crystal; functional; shortest adsorbate-to-substrate O–Co bond distance [Å]; shortest adsorbate-to-substrate C–Co bond distance [Å]; oxygen–carbon bond length in the adsorbate [Å]; carbon–fluorine bond length in the adsorbate [Å]
CF2O(ads) on Co(0001); rev-vdW-DF2; 2.02; 1.94; 1.36; 1.38